Computed values

crystal; symmetry; theory; average bond length from Ta to its 4 closest atoms [Å]
Sn2Ta2O7; C2/m; r2SCAN; 1.904